Simulation summary

Compound; Space group; Case; Method; Remark; Result
AsGaIn≡As• near Al₂O₃ on As-terminated In₀.₅Ga₀.₅As(001); -; 1.4 Å into the In0.5Ga0.5As from interface 2, the lower As-terminated (001) face of In0.5Ga0.5As against Al2O3, total charge 0, reaction: among the atoms of As-H + HCl, a step that breaks As-H, As-H and Ga-As and forms As-As and H-H; HSE06 + transition-state theory with a kT/h prefactor; "one path at one site in one model; a more direct path may be much lower; not checked against measurements"; "common logarithm of the forward rate coefficient in s⁻¹, with zero-point correction, at 125 °C -10.1; common logarithm of the forward rate coefficient in s⁻¹, with zero-point correction, at 400 °C -0.4; log10 of the backward rate constant in s⁻¹, including ZPE correction, at 125 °C 2.8; log10 of the backward rate constant in s⁻¹, including ZPE correction, at 400 °C 7.2"
aqueous conversion of [WO2(C6H4O2)2]²⁻ (distorted octahedral, singlet, ligand bound by 4 phenolic O) to [WO2(C6H4O2)(C6H5O2)(OH)]²⁻ (octahedral, singlet, ligand bound by 3 phenolic O, protonated at phenolic O); -; "balanced by liquid water; ligand, in any protonation state: catecholate"; LC-ωPBE-D3(BJ)/SMD//B3LYP-D4 with no outer waters; not checked against measurements; standard Gibbs energy change (ΔG°, 25 °C) 22.3 kJ mol⁻¹
the reaction Ni(CO)4(g) + 2 Si2H6(g) → NiSi2(s) + 4 CO(g) + 2 H2(g) + 2 SiH4(g); -; -; ωB97M(2) with measured sublimation enthalpies and rev-vdW-DF2's formation energy of the solid; the same calculation in ωB97M-V missed its lab check; reaction enthalpy at 298 K 2.19 eV
amorphous Ga-Zn mixed oxide with a molar Ga-to-Zn ratio of 1:1; -; "O atom (neighbours Ga at 1.83 Å (which has 4 O), Ga at 1.87 Å (4 O), Ga at 2.18 Å (6 O); 2.01 Å from the defect) at an O vacancy (charge +2; the missing O was bonded to 2 Ga and 1 Zn; nearest metals Zn at 1.6 Å, Ga at 2.2 Å, Ga at 2.6 Å, Zn at 3.2 Å and Ga at 3.3 Å)"; r2SCAN with half a core hole; "such values missed their lab check; a learned potential made the glass; includes a lasting rearrangement of the glass"; "O K-edge XANES onset shift (same atom, with defect minus without) 0.49 eV; centre-of-gravity shift of the O K-edge absorption spectrum with respect to the same atom in the defect-free cell -0.36 eV"
fluorinated β-Ga₂O₃ (010) surface with an F coverage of 11.6 nm⁻²; -; reaction Ga(CF3COO)* + F* + CF3COOH(g) → Ga(CF3COO)2* + HF(g) at a top Ga atom (originally bonded to 3 F and 2 O), 1.37 nm² cell; r2SCAN+rVV10; "not checked against measurements; the surface is metastable, as it has a lower form"; reaction energy of the ligand's uptake -0.45 eV
Ca_Mo in free-standing monolayer 2H-MoS₂; -; -; r2SCAN+rVV10 + spin-orbit coupling; such values missed their lab check; "(+1/0) CTL above the VBM -0.15 eV; (+1/0) CTL below the CBM 1.88 eV; vacuum-referenced (+1/0) charge transition level -6.28 eV; (0/−1) CTL above the VBM 0.82 eV; (0/−1) CTL below the CBM 0.91 eV; vacuum-referenced (0/-1) charge transition level -5.30 eV"
diamond cubic Si; Fd-3m; Pt on Si's site next to interstitial C, net spin 0 μB at charge 0 and 1 μB at charge -1, in a metastable form at charge -1; r2SCAN + one-dimensional multiphonon theory with HSE06 coupling; "the same atoms are lower as another defect; the spin is unsure; other routes probably dominate; such values missed their lab check badly, and real capture can be far faster"; direct multiphonon-emission cross section for conduction-band electron capture at 300 K, q = 0 7.4e-17 cm²
amorphous In-Zn mixed oxide with a molar In-to-Zn ratio of 5:1; -; "O atom (neighbours In at 2.10 Å (which has 5 O), In at 2.12 Å (5 O), In at 2.30 Å (6 O), In at 2.31 Å (5 O); 2.43 Å from the defect) at an O vacancy (charge 0; the missing O was bonded to 4 In; nearest metals In at 1.9 Å, In at 2.3 Å, In at 2.5 Å, In at 2.7 Å and Zn at 3.1 Å), 1 eV broadening, energy scale calibrated to ZnO's measured peak"; r2SCAN with a full core hole; "such values missed their lab check; a learned potential made the glass; it may ionize in a larger cell"; "O K-edge onset energy (σ = 0.25 Mb) 531.34 eV; O K-edge XAS centroid (528–548 eV) 538.12 eV; location of the 1st of 3 maxima in the O K-edge absorption cross-section 533.0 eV; energy position of oxygen K-edge XANES peak 2 of 3 535.6 eV; energy position of peak 3 of 3 in the O K-edge absorption spectrum 539.7 eV"
a (001) superlattice of rock-salt MgO and ZnO; -; 3 and 1 cation planes in turn, stress-free, space group P4/mmm; r2SCAN+rVV10; not checked against measurements; "average Mg bond length 2.101 Å; minimum bond length around Mg 2.079 Å; Mg effective coordination number 6; maximum atomic displacement of Mg relative to its ideal position 0.00 Å; average Zn bond length 2.111 Å; minimum bond length around Zn 2.104 Å"
reaction HMe-amd* → Me-amd* + H* on Al-terminated Ni2Al3(10-11); -; HMe-amd: N,N'-dimethylacetamidine, Me-amd: N,N'-dimethylacetamidinate; rev-vdW-DF2; -; "length of the breaking N-H bond in the transition state 1.26 Å; magnitude of the imaginary frequency at the transition state in the rigid-slab approximation 1099 cm⁻¹; net atomic Bader charges summed over the adsorbate in the transition state -0.91 e; ΔZPE‡ (forward) -0.17 eV"
ZnSe; F4̄3m, cubic; As on Se's site at the Se core of the 30° Shockley partial, Burgers vector 1/6⟨112⟩, line along ⟨110⟩, glide plane (111), lowest core structure found, one defect per 16.0 Å of line; DFT-r2SCAN; this method missed its lab check in Si; defect–dislocation binding energy for q = 0, positive for attraction 0.49 eV
reaction (Cp)* → cyclo[CCHCHCHCH]* + H* on Sc/Si-terminated ScSi(010) (axes c < a < b); -; -; rev-vdW-DF2; this method missed its lab check; barrier height from the adsorbed reactant to the transition state 1.57 eV
Mo2C; Pbcn; Y migration by the vacancy mechanism, on Mo's site, paired with a vacancy of Mo, axes a < c < b; RPBE on r2SCAN geometries; not checked against measurements; vacancy–solute binding energy, positive for attraction 0.98 eV
Pt atom occupying an Zr site in amorphous Ni₅₀Zr₅₀; -; mean over sites; RPBE on r2SCAN geometries; "not checked against measurements; a learned potential made the glass; only 1 site gave a value; sites were chosen for an easy hop of the host's atom"; "solute–vacancy binding energy for an adjacent Zr vacancy (positive = attraction) -0.22 eV; migration energy for exchange with a neighbouring Zr vacancy 0.65 eV"
gas-phase conversion of In(CH₃)₃ to In(CH₃CH₂O)(CH₃)₂ via protonolysis by CH₃CH₂OH with release of CH₄; -; -; ωB97M-V//ωB97X-D3(BJ); this method missed its lab check on activation energies; 298 K activation enthalpy for the singlet channel measured from the separated-reactant asymptote 30.0 kJ mol⁻¹
gas-phase reaction Cu(Me-amd) + NH₂ → Cu(CH₃NC(CH₂)NCH₃) + NH₃; -; Me-amd: N,N'-dimethylacetamidinate; CCSD(T)//ωB97X-D3(BJ); the same calculation in ωB97M-V missed its lab check on transition metals' reaction enthalpies; 298 K reaction enthalpy -43.7 kJ mol⁻¹
Cl on O's site in amorphous In-Ga-Zn oxide (In:Ga:Zn = 2:1:1); -; at an O site originally bonded to In at 2.02 Å, In at 2.06 Å, In at 2.12 Å; HSE06 (relaxed in HSE06); "a learned potential made the glass; not checked against measurements; one site in one model; one of its charges may have a lower form; the ion has left its site, so it's more like an interstitial near a neutral vacancy"; (+1/−1) CTL below the CBM -0.42 eV
wurtzite GaN; P63mc; As on N's site next to Sc on Ga's site, charge +2, spin 1, about Cs symmetry, nucleus: Ga with 4 N at 1.92 to 1.97 Å, 5.01 Å from the atom with the most spin, mean of 2 alike; DD-PBE0 on HSE06 geometries; -; "⁶⁹Ga quadrupolar coupling constant CQ 12.3 MHz; atomic spin population (Voronoi partitioning) 0.006 electrons"
MoS₂ (2H polytype, P63/mmc) containing 5.8×10²⁰ V atoms per cm³ on 3.12% of its Mo lattice sites; -; bulk layered crystal, periodic array of neutral dopants, at the undoped r2SCAN+rVV10 lattice, no spin-orbit coupling; HSE06 on r2SCAN+rVV10 geometries; not checked against measurements; Fermi level position below the valence band maximum of the undoped host at the same hole concentration with a jellium background 0.356 eV
amorphous In-Ga-Zn oxide (In:Ga:Zn = 3:1:1); -; 14 Zn atoms, defect-free, quenched sample 5; r2SCAN with semicore states; "such values missed their lab check; a learned potential made the glass"; "⁶⁷Zn C_Q magnitude averaged over all sites 26.0 MHz; site-averaged magnitude of the ⁶⁷Zn NMR quadrupolar coupling C_Q (12 sites with 4 O in the first coordination shell) 21.4 MHz"
monoclinic ZrO₂; P2₁/c, monoclinic; Ga on the Zr site paired with Sc on the Zr site, charge -1, spin 1/2, about C1 symmetry, nucleus: Zr with 7 O at 2.05 to 2.27 Å, 3.68 Å from the atom with the most spin; PBEsol on HSE06 geometries; this charge is never the stable one; "⁹¹Zr quadrupole coupling constant CQ -24.2 MHz; atomic spin population (Voronoi partitioning) -0.002 electrons"
ordered Mg₀.₅Zn₀.₅O; Pmc2₁, orthorhombic; K on the Zn site, an ordered alloy; r2SCAN with HSE06 band edges; "a further charge may be stable; this method missed its lab check"; "q_max (stable charge states) 0.00 e; lower limit of the stable charge states -1 e"
gallium vacancy near the interface of HfO₂ with the (0001) surface of GaN; -; 6.1 Å into the GaN from interface 1, the Ga face, (0001), of GaN against HfO2, at a site bonded to 4 N; DFT-HSE06; "one site in one model; a metastable level; this method missed its lab check"; "(-1/-2) charge transition level above the VBM of GaN 1.73 eV; depth of the (-1/-2) level below the GaN conduction band minimum 1.48 eV; (-1/-2) charge transition level above the a-HfO₂ VBM 2.85 eV; trap depth below the conduction band of amorphous HfO₂, -1/-2 transition 2.70 eV"
GaAs(110) with OH singly bound to each top Ga and H singly bound to each top As; -; etch step *Ga + *OH + HCl(g) → *Ga-Cl + H2O(g) (HCl turning OH into H2O), 1.35 nm² cell; HSE06-D3(BJ)//r2SCAN+rVV10; "not checked against measurements; a higher saddle may lie on the way; the saddle covers only a later part of the step; the surface is metastable, as it has a lower form"; "reaction barrier with respect to the path's starting point 0.10 eV; transition-state energy relative to the separated reactants -0.82 eV; overall energy barrier, desorption included (largest energy rise from any state to any later state) 0.51 eV"
OsSi; Pm3̄m, cubic; free-standing 1.91 nm thick (100) film, 13 atomic layers, both faces Si-terminated, 300 K, current along [011]; PBEsol on rescaled r2SCAN geometries; "not checked against measurements; functionals differ widely on its moments"; "G_ball/W 15.1 G₀/nm; Sharvin conductance per unit cross section GSh/A 0.612 ×10¹⁵ S/m²; per-area ballistic conductance ratio (G/A)/(G/A)_bulk 1.30; conductivity ratio σ/σ_bulk assuming equal, constant relaxation times 0.794"
a-SiO₂ surface at a coverage of 4.1 OH/nm²; -; band of the O-H stretch of hydrogen-bonded OH bonded to Si (one mode per cell) at the reacting site after the step O-H* + O-Si(nPr)Cl2* → (O)2Si(nPr)Cl* + HCl (earlier: Si(nPr)Cl3 binds at O-H and loses Cl as HCl), 1.5 nm² cell; DFT-PBEsol; "such values missed their lab check in r2SCAN+rVV10; one small patch, and a learned potential made the glass; the product may have lower forms"; harmonic frequency 3434 cm⁻¹
dissociation of adsorbed SiH₃Cl into SiH₃* and Cl* on the Ni/Si-terminated (111) surface of NiSi at a Cp precoverage of 1.9 nm⁻²; -; 1.54 nm² cell; harmonic transition-state theory on optB88-vdW//rev-vdW-DF2; "the same calculation in rev-vdW-DF2 missed its lab check on clean surfaces' barriers; an adsorbed state may be short-lived"; "log10 k_fwd (s⁻¹) at 200 °C 10.2; log10 k_fwd (s⁻¹) at 300 °C 10.6; log10 k_fwd (s⁻¹) at 400 °C 10.8"
a-InGaZnO (In:Ga:Zn = 1:1:2); -; "O atom (bonded to 1 In and 3 Zn; 3.11 Å from the defect) at an O vacancy holding two H (charge +2; as one H on metal and a hydroxyl; the missing O was bonded to 1 In, 1 Ga and 2 Zn; nearest metals Zn at 2.0 Å, Zn at 2.0 Å, In at 2.2 Å, Ga at 2.4 Å and Zn at 3.4 Å)"; LAK on r2SCAN geometries; "such values missed their lab check; a learned potential made the glass"; ¹⁷O quadrupole coupling constant (C_Q) 3.98 MHz
homogeneous gas reaction in which Ti(C₂H₅)₂F₂ and Zn(C₂H₅)₂ swap ligands to yield Ti(C₂H₅)₃F and Zn(C₂H₅)F; -; -; collision-limit rate theory on PBE0-D3(BJ)//ωB97X-D3(BJ); "not checked against measurements; no saddle was found, and the real rate may be far lower"; "log10 of the upper-bound bimolecular rate constant in cm³/(molecule·s) at 100 °C (high-pressure limit) -24.4; log10 of the upper-bound bimolecular rate constant in cm³/(molecule·s) at 200 °C (high-pressure limit) -21.2; log10 of the upper-bound bimolecular rate constant in cm³/(molecule·s) at 300 °C (high-pressure limit) -19.1; log10 of the upper-bound bimolecular rate constant in cm³/(molecule·s) at 400 °C (high-pressure limit) -17.6"
Ru; P6₃/mmc, hexagonal; ordered alloy with Pd on 1 of 16 Ru sites, neutral Ru15Pd cell of symmetry P-6m2, in tension along [0001], other stresses relaxed; DFT-r2SCAN; run without spin, though a magnetic state lies lower at the highest stress; "dilatation at 12.5% applied strain in tension 7.3 %; dilatation at 15% applied strain in tension 8.7 %; dilatation at 17.5% applied strain in tension 10.2 %"
aqueous cleavage of the Ge-H bond of Ge(GeH3)3-H (a cluster model of germanium) by F⁻ with NH4⁺; -; 3 further explicit waters, etchant at 1 mol/L, its parts already together, direct path with no adduct; ωB97M-V/SMD//B3LYP-D4; "this method missed its lab check; ωB97M-V's barriers for Ge and SiGe are far above those from measured etch rates"; "gas-phase electronic energy component of the Gibbs free energy of activation at 25 °C 104.5 kJ mol⁻¹; contribution of implicit solvation to the free energy of activation at 25 °C 0.2 kJ mol⁻¹; zero-point correction to the Gibbs free energy barrier at 25 °C -5.9 kJ mol⁻¹; thermal enthalpy contribution to the Gibbs free energy of activation at 25 °C 3.6 kJ mol⁻¹; entropy term (-TΔS) of the free energy barrier at 25 °C 47.6 kJ mol⁻¹"
Si0.5Ge0.5(100)-(2×1), with one H on each dimer atom, then modified (added HCl: 0.8 per nm²); -; recoil ejection of SiCl from the surface, kick along the outward normal to the group SiCl as a whole, which has 1 Si-Si and 2 Si-Ge bonds to the surface and whose Si lies 1.93 Å below the highest atom, 1.22 nm² cell at 0 K, one trajectory after a recoil of 8.763 eV; r2SCAN molecular dynamics; -; "SiCl kinetic energy perpendicular to the surface at 118.64 fs 1.02 eV; SiCl kinetic energy perpendicular to the surface at 147.24 fs 0.80 eV; SiCl kinetic energy perpendicular to the surface at 182.44 fs 0.67 eV"